Computed values

Formula; Case; Functional; Remark; Result
the gas-phase reaction Ru(EtCp)2 + H2O → Ru(EtCp)(OH) + EtCpH; -; ωB97M-V//PBE0-D3(BJ); not checked against measurements; "ΔrH(298 K) 271.2 kJ mol⁻¹; reaction Gibbs energy, ΔrG, at T = 298 K and p = 1 bar 251 kJ mol⁻¹; reaction Gibbs energy, ΔrG, at T = 500 K and p = 1 bar 237 kJ mol⁻¹; reaction Gibbs energy, ΔrG, at T = 700 K and p = 1 bar 224 kJ mol⁻¹"
gas-phase reaction Hf(CH3)2Cp2 → Hf(CH2)Cp2 + CH4; -; ωB97M(2)//PBE0-D3(BJ); not checked against measurements; heat of reaction, ΔH, at 298 K 171.3 kJ mol⁻¹
the gas-phase protolysis BCl3 + HI → BCl2I + HCl; -; PBE0-D3(BJ)//ωB97X-D3(BJ); -; reaction enthalpy ΔHr (298 K) 25.8 kJ mol⁻¹
gas-phase reaction Al(CH3CH(CH2)CH3)I2 → AlHI2 + CH3C(CH2)CH3; -; r2SCAN+rVV10//PBE0-D3(BJ); the same calculation in ωB97M-V missed its lab check; heat of reaction, ΔH, at 298 K 118.6 kJ mol⁻¹
gas-phase reaction Rh(Me-amd)(CO)2 + NH3 → Rh(NH2)(CO)2 + HMe-amd; Me-amd: N,N'-dimethylacetamidinato; ωB97M-V//PBE0-D3(BJ); not checked against measurements; "ΔrH(298 K) 132.6 kJ mol⁻¹; reaction Gibbs energy, ΔrG, at T = 298 K and p = 1 bar 123 kJ mol⁻¹; reaction Gibbs energy, ΔrG, at T = 500 K and p = 1 bar 113 kJ mol⁻¹; reaction Gibbs energy, ΔrG, at T = 700 K and p = 1 bar 104 kJ mol⁻¹"
gas-phase reaction SiPh(OMe)3 + HF → SiF(OMe)3 + C6H6; -; PBE0-D3(BJ); not checked against measurements; "ΔrH(298 K) -134.4 kJ mol⁻¹; entropy change of the reaction at 298 K and 1 bar 7 J/(mol K)"
gas-phase reaction CH3CH(CH3)NCHCHNH → CH3CHCH3 + NHCHCHN; -; PBE0-D3(BJ); not checked against measurements; "heat of reaction, ΔH, at 298 K 309.7 kJ mol⁻¹; ΔrS(298 K, 1 bar) 203 J/(mol K)"
gas-phase reaction Zr(CH3)2Cp2 → Zr(CH3)2Cp + Cp; -; PBE0-D3(BJ); not checked against measurements; "heat of reaction, ΔH, at 298 K 417.9 kJ mol⁻¹; ΔrS(298 K, 1 bar) 245 J/(mol K)"
gas-phase reaction Rh(MeCp)(chd) → Rh(cyclo[CH2CHCHCHCHCH]) + MeCpH; MeCpH: 1-methylcyclopentadiene, chd: 1,3-cyclohexadiene; CCSD(T)//PBE0-D3(BJ); "not checked against measurements; a ground state's spin is unsure"; heat of reaction, ΔH, at 298 K 367.3 kJ mol⁻¹
gas-phase reaction cyclo[C(CH2CH3)CH2CH2CH2CH] → cyclo[C(CH2)CH2CH2CH2CH] + CH3; -; CCSD(T)//PBE0-D3(BJ); -; heat of reaction, ΔH, at 298 K 312.4 kJ mol⁻¹
the gas-phase reaction MoO2Br2 + SiH3OH → MoO2(OSiH3)Br + HBr; "second reactant: a molecular model of a lone silanol, in its smallest model; surface modeled: silica"; PBE0-D3(BJ)//ωB97X-D3(BJ); not checked against measurements; reaction enthalpy ΔHr (298 K) 7.5 kJ mol⁻¹
gas-phase reaction SiCl2(CH3)2 → SiCl2CH3 + CH3; -; r2SCAN+rVV10//PBE0-D3(BJ); not checked against measurements; heat of reaction, ΔH, at 298 K 360.9 kJ mol⁻¹
gas-phase reaction Mg(NEtMe)2 → MgH(NEtMe) + MeN=CHMe; -; PBE0-D3(BJ); not checked against measurements; "ΔrH(298 K) 130.3 kJ mol⁻¹; entropy change of the reaction at 298 K and 1 bar 175 J/(mol K)"
gas-phase reaction WO2F → WO2 + F; -; RPBE//PBE0-D3(BJ); -; heat of reaction, ΔH, at 298 K 582.5 kJ mol⁻¹
gas-phase reaction Ta(NtBu)H(NMe2)2 → Ta(NtBu)(NMe2) + HNMe2; -; CCSD(T)//PBE0-D3(BJ); not checked against measurements; ΔrH(298 K) 321.1 kJ mol⁻¹
gas-phase reaction CH2CHCHO → CH2CHCO + H; -; r2SCAN-D4//PBE0-D3(BJ); -; heat of reaction, ΔH, at 298 K 341.5 kJ mol⁻¹